## Be9C3N2 (I-4m2, #119)
DFT (r2SCAN) results
mean atomic volume: 6.8 Å^3/atom

## Mn15N16Ru(001) slab (Im-3m, #229), slab: large
DFT (r2SCAN) results
N adsorption energy (r2SCAN): 1.45 eV
O adsorption energy (r2SCAN): 1.60 eV
r2SCAN-calculated ΔΔE_ads(N − O): -0.15 eV

## CdCl5Tl3(10-1) slab (C2/m, #12)
r2SCAN+rVV10 results
ionisation energy: 6.17 eV

## CsS3Sc2 (P-3m1, #164)
r2SCAN+rVV10 results
average surface energy of the equilibrium crystal shape: 0.52 J/m^2
dominant facet family's share of the equilibrium crystal shape (ECS) area: 81 %
Wulff shape flatness: 1.22
elongation of the equilibrium crystal habit: 1
sphericity Ψ of the equilibrium particle shape: 0.84
formation energy at a particle size of 5 nm: -1.952 eV atom⁻¹

## CdZnBe2O4 (Pc)
DFT (r2SCAN) results
ΔE_f: -2.14 eV atom⁻¹

## KBa2BiI2 (P-3m1)
r2SCANh results
computed E_gap: 1.91 eV

## As2Ba2Cd (Ibam, #72)
a fit to the RPA's screening (on r2SCAN's bands) results
range-separation parameter of the model dielectric function: 1.16 Å⁻¹

## Ge2Pt5 (C2/c, #15), H_i defect
DFT (r2SCAN) results
change in total magnetic moment of the cell on adding one H atom: 0.00 μ_B

## O18Ru5Sr6(001) slab (P2_1/c, #14)
DFT (r2SCAN) results
workfunction: 4.19 eV

## Fe8Al2Si (C2/m)
DFT (r2SCAN) results
ΔE_f: -0.17 eV atom⁻¹

## Ga2Mg4Ni3O10 (C2, #5)
hybrid DFT (HSE06) results
largest atomic magnetic moment: 1.71 μ_B
μ_0M: 0.00 T
lowest energy among non-FM spin configurations, referenced to FM: -1.6 meV per magnetic atom

## Al7Pd16Ti3Zr3 (P4/mmm, #123)
DFT (r2SCAN) results
modulus of rigidity (G): 59 GPa
Young's modulus (Y): 157 GPa

## CaO7Sc2Te (Cmcm, #63)
DFT (r2SCAN) results
ΔE_f: -2.82 eV atom⁻¹

## Cr2B9P13 (Amm2)
hybrid DFT (HSE06) results
computed smallest direct gap: 0.75 eV

## NiPdTa6 (Pm-3, #200)
DFT (r2SCAN) results
incompressibility: 217 GPa

## BaC6O6Ti9 (C2/m, #12)
DFT (r2SCAN) results
computed E_gap: 0.00 eV

## CoIr4Ni2OsPt2 (P4/mmm, #123)
DFT (r2SCAN) results
modulus of rigidity (G): 160 GPa
Young's modulus (Y): 404 GPa

## Al2S6Ta (P-31m, #162)
r2SCAN+D4 results
ρ: 4.06 g/cm3
energy relative to competing phases: 156 meV per atom
electronic density of states at the Fermi level N(E_F): 0.45 per eV per atom

## HgCd4TeSe4 (I-4)
r2SCAN+rVV10 results
modulus of rigidity (G): 14 GPa
Young's modulus (Y): 38 GPa

## zirconia (Pbca, #61)
DFT (r2SCAN) results
modulus of rigidity (G): 70 GPa
Young's modulus (Y): 186 GPa
experiment: ZrO2 (monoclinic, P21/c): shear modulus 96 GPa (polycrystal, 298 K); ZrO2 (phase not stated): Young's modulus 190 GPa (298 K)

## H6O11Zr4 (C2, #5)
DD-r2SCANH with spin-orbit coupling results
computed E_gap: 6.67 eV

## Al7Cr7NaO48Sb8Te (Cmm2, #35)
r2SCAN+U results
remark: the magnetic order is undecided
largest atomic magnetic moment: 1.79 μ_B
μ_0M: 0.22 T
lowest energy among non-FM spin configurations, referenced to FM: 0.0 meV per magnetic atom

## Ni2P2Sc (P-3m1, #164)
DFT (r2SCAN) results
modulus of rigidity (G): 59 GPa
Young's modulus (Y): 155 GPa

## TiV2MoO10 (P21)
r2SCAN+rVV10 results
ΔE_f: -2.55 eV atom⁻¹

## Al8As2CsOs8Ru8Ti6 (P4/mmm, #123)
DFT (r2SCAN) results
ΔE_f: -0.62 eV atom⁻¹

## AsGe2S2SeZr3 (Pmmn, #59)
DFT (r2SCAN) results
magnetization M: 0.00 μB/atom

## Bi4LiS7(101) slab (P1, #1)
r2SCAN+rVV10 results
E_surf: 0.36 J/m^2

## Ba2O9Si2Y2 (P2_1/c, #14)
DFT (r2SCAN) results
computed E_gap: 5.17 eV

## Ni5Sc (F-43m, #216)
DFT (r2SCAN) results
average vacancy-set energy: 1.71 eV

## Hf3O12Sc4 (P-1, #2)
a search for surface states (r2SCAN) results
computed part of the energy gap E_g taken up by surface states: 0.31 eV
computed extent of occupied surface states into the band gap: 0.27 eV
computed extension of empty surface states into the gap from the conduction band edge: 0.04 eV

## AlLiSb2Se2Sr3 (P2/m, #10)
DFT (r2SCAN) results
incompressibility: 42 GPa

## CaHg2O2 (C2/c, #15)
hybrid DFT (HSE06) results
computed E_gap: 2.22 eV